DFT results

Calculations on trigonal Pd₂ScMg₂ in P-3m1 with DFT-HSE06 yield an electronic DOS in a window of about ±0.2 eV centered on the Fermi energy of 0.449 states/eV per atom.
With HSE12s, we obtain for the (110) face of tetragonal ZrHf₄C₅ in I4/mmm (d_slab = 4.6 Å) an electronic DOS in a window of about ±0.2 eV centered on the Fermi energy of 0.051 states/eV per atom.
Calculations on the (11-20) face of trigonal PdPt₂Te₆ in P-31m (d_slab = 10.5 Å) with DFT-PBEsol yield an electronic DOS in a window of about ±0.2 eV centered on the Fermi energy of 0.364 states/eV per atom.
Calculations on the (110) surface of Zr2TiNi in P4mm (6.5 Å film) with AM05 yield an electronic DOS in a window of about ±0.2 eV centered on the Fermi energy of 1.440 states/eV per atom.
Calculations on Nb8Pt in I4/mmm with DFT-PBEsol yield an electronic DOS in a window of about ±0.2 eV centered on the Fermi energy of 0.811 states/eV per atom, an arithmetic mean of the Voigt and Reuss shear moduli of 60.87 GPa, a Young's modulus (Voigt–Reuss–Hill average) of 165.8 GPa, an elastic stiffness constant C11 of 302.1 GPa, an elastic stiffness constant C12 of 156.1 GPa and an elastic stiffness constant C13 of 151.7 GPa.
Calculations on the (110) face of tetragonal AgScY₂ in P4/mmm (d_slab = 9.9 Å) with HISS yield an electronic DOS in a window of about ±0.2 eV centered on the Fermi energy of 0.864 states/eV per atom.
With DFT-HSE06, we obtain for the (10-10) face of rhombohedral W₆Ta in R-3 (d_slab = 3.4 Å) an electronic DOS in a window of about ±0.2 eV centered on the Fermi energy of 0.717 states/eV per atom.
Calculations on the (11-20) face of rhombohedral Zr₂B in R3m (d_slab = 9.5 Å) with DFT-PBEsol (remark: doubtful: the cells may differ in a second way, such as a distortion that only some of them made, so their differences needn't come from the stated change) yield an electronic DOS in a window of about ±0.2 eV centered on the Fermi energy of 0.987 states/eV per atom.
With DFT-HSE06, we obtain for tetragonal ZnZr₄Hf in P4/mmm an electronic DOS in a window of about ±0.2 eV centered on the Fermi energy of 1.031 states/eV per atom.
With MS-B86bl, we obtain for monoclinic InPt₂Y in P2₁/m (remark: doubtful) an electronic DOS in a window of about ±0.2 eV centered on the Fermi energy of 0.504 states/eV per atom.
With DFT-HSE06, we obtain for the (100) surface of YZnNiGe2 in I-4m2 (6.0 Å film) (remark: doubtful) an electronic DOS in a window of about ±0.2 eV centered on the Fermi energy of 0.366 states/eV per atom.
Calculations on the (110) surface of MoMnIrSi in F-43m (8.4 Å film) with DFT-PBEsol (remark: doubtful) yield an electronic DOS in a window of about ±0.2 eV centered on the Fermi energy of 0.713 states/eV per atom, a spin polarization near the Fermi level of 8.33 % and a maximum atom-resolved spin moment of 2.965 μ_B.
With DFT-PBEsol, we obtain for the (100) face of monoclinic MoTi₄HfN₆ in C2/m (d_slab = 13.6 Å) an electronic DOS in a window of about ±0.2 eV centered on the Fermi energy of 0.361 states/eV per atom.
Calculations on the (001) face of orthorhombic In₂Se in Cmcm (d_slab = 15.0 Å) with DFT-HSE06 yield an electronic DOS in a window of about ±0.2 eV centered on the Fermi energy of 0.146 states/eV per atom.
With DFT-r2SCAN, we obtain for the (100) face of tetragonal IrRu₃Hf₄ in I4/mmm (d_slab = 6.8 Å) an electronic DOS in a window of about ±0.2 eV centered on the Fermi energy of 0.593 states/eV per atom.
With HSEsol, we obtain for the (100) face of orthorhombic Ir₂Si in Pnma (d_slab = 7.9 Å) an electronic DOS in a window of about ±0.2 eV centered on the Fermi energy of 0.419 states/eV per atom.
With AM05, we obtain for a (0001) film of Li2NiO2 (about 10 Å thick, with Cu for the outermost Li) an electronic DOS in a window of about ±0.2 eV centered on the Fermi energy of 0.261 states/eV per atom, a spin polarization near the Fermi level of 32.80 % and a maximum atom-resolved spin moment of 1.403 μ_B.
Calculations on the (11-20) face of trigonal WNbHfC₃ in P3m1 (d_slab = 6.3 Å) with DFT-PBEsol yield an electronic DOS in a window of about ±0.2 eV centered on the Fermi energy of 0.471 states/eV per atom.
Calculations on the (11-20) face of trigonal Ti₆NO₂ in P-31m (d_slab = 10.2 Å) with DFT-PBEsol yield an electronic DOS in a window of about ±0.2 eV centered on the Fermi energy of 1.095 states/eV per atom.
With HSE06+D3(BJ), we obtain for an ultrathin sheet of monoclinic NbHfS₂Te₂ in P2/m (1 layer thick) an electronic DOS in a window of about ±0.2 eV centered on the Fermi energy of 0.483 states/eV per atom.
With vdW-DF3-opt1, we obtain for a (100) film of Rh2InSn (about 9 Å thick ({110} on the underlying cubic axes), with Ga for the outermost In) an electronic DOS in a window of about ±0.2 eV centered on the Fermi energy of 0.592 states/eV per atom.
With DFT-HSE06, we obtain for hexagonal ZnRuLa in P-62m an electronic DOS in a window of about ±0.2 eV centered on the Fermi energy of 0.484 states/eV per atom.
With DFT-HSE06, we obtain for the (100) face of tetragonal InIr₂U₂ in P4/mbm (d_slab = 11.4 Å) an electronic DOS in a window of about ±0.2 eV centered on the Fermi energy of 0.427 states/eV per atom, a spin polarization near the Fermi level of 17.89 % and a maximum atom-resolved spin moment of 2.222 μ_B.
Calculations on the (11-20) surface of NbCu2 in P6/mmm (8.5 Å film) with mBEEF yield an electronic DOS in a window of about ±0.2 eV centered on the Fermi energy of 0.821 states/eV per atom.
Calculations on the (010) face of orthorhombic Ir₃B₂ in Fdd2 (d_slab = 12.0 Å) with DFT-HSE06 yield an electronic DOS in a window of about ±0.2 eV centered on the Fermi energy of 0.347 states/eV per atom.
With DFT-HSE06, we obtain for the (010) face of monoclinic Ni₂CoSe₄ in C2/m (d_slab = 3.6 Å) an electronic DOS in a window of about ±0.2 eV centered on the Fermi energy of 0.449 states/eV per atom.
Calculations on the (100) surface of Ta3Mo in I4/mmm (9.2 Å film) with r2SCAN+SOC yield an electronic DOS in a window of about ±0.2 eV centered on the Fermi energy of 1.052 states/eV per atom.
Calculations on the (11-20) face of hexagonal RhLaGe in P6₃/mmc (d_slab = 4.2 Å) with HSEsol yield an electronic DOS in a window of about ±0.2 eV centered on the Fermi energy of 0.621 states/eV per atom.
With vdW-DF, we obtain for the (001) surface of MgLa2 in Cmcm (5.7 Å film) (remark: doubtful: the cells may differ in a second way, such as a distortion that only some of them made, so their differences needn't come from the stated change) an electronic DOS in a window of about ±0.2 eV centered on the Fermi energy of 1.334 states/eV per atom.
With DFT-r2SCAN, we obtain for the (001) face of monoclinic Pt₂Rh₂Ti₃ in C2/m (d_slab = 6.3 Å) an electronic DOS in a window of about ±0.2 eV centered on the Fermi energy of 0.704 states/eV per atom.
With DFT-HSE06, we obtain for orthorhombic RhCr in Cmmm an electronic DOS in a window of about ±0.2 eV centered on the Fermi energy of 0.689 states/eV per atom and an average v_F of 3.886 10⁵ m/s.
With v2-sregTM, we obtain for the (11-20) face of trigonal Pt₃TiSi₆ in P3m1 (d_slab = 7.6 Å) an electronic DOS in a window of about ±0.2 eV centered on the Fermi energy of 0.447 states/eV per atom.